First-principles data

When the reaction H* + H* → H2(g) (recombinative desorption) at the two atoms of one dimer (Ge-H and Ge-H) on H-covered Si(001)-2×1, with its top layer of Ge (2.36 nm² cell) is calculated with HSE06-D3(BJ)//r2SCAN+rVV10 (remark: r2SCAN+rVV10 missed its lab check on barriers), the activation energy is 2.31 eV and the reverse barrier height with respect to the products in their adsorbed state is 0.88 eV.

When one Mn atom on free-standing monolayer 1T-SnS2 with one S vacancy in the upper face (at the transition state for passing through) is calculated with r2SCAN+rVV10, the sheet deformation energy is 5.42 eV.

When Hf(NEt2)4 adsorbed on amorphous SiO2 with 4.1 F per nm² (0.69 intact molecules per nm²) is calculated with RPBE-D3//r2SCAN+rVV10 (remark: not checked against measurements; one small patch, and a learned potential made the glass; the surface is metastable, as it has a lower form), the E_ads (negative for stable adsorption) is -1.05 eV.

When a Ga atom (bonded to 4 O; 3.53 Å from the defect) at an O vacancy holding one H (charge -1; as H on metal; the missing O was bonded to 3 In; nearest metals In at 1.8 Å, In at 1.9 Å, In at 2.1 Å, Ga at 3.5 Å and In at 3.7 Å) in amorphous In-Ga-Zn oxide (In:Ga:Zn = 3:1:1) is calculated with LAK on r2SCAN geometries (remark: such values missed their lab check; a learned potential made the glass; it may ionize in a larger cell; metals trap two of the electrons, and in HSE06 such forms are almost never as stable as charge +1), the ⁷¹Ga QCC (C_Q) is -22.1 MHz.